Calculated properties

| compound | symmetry | case | theory | result |
|---|---|---|---|---|
| Mg3Zn12SnS16 | I-43m | - | evGW0 | calculated energy gap 2.42 eV |
| GdPdCu4 | F-43m | (211) surface | r²SCAN | specific surface energy 1.57 J m-2 |
| SrNb2O4 | Pbcm | start: HSE06 | G0W0@HSE06 (with r²SCAN's spin-orbit coupling added) | minimum direct G0W0 band gap with spin-orbit coupling (HSE06 starting point) 2.41 eV; difference between the lowest direct and fundamental band gaps (E_dir − E_g) from G₀W₀ on top of HSE06, including SOC 0.32 eV |
| CaSiTeO6 | P312 | - | r²SCAN | total magnetic moment per atom 0.00 μ_B/atom |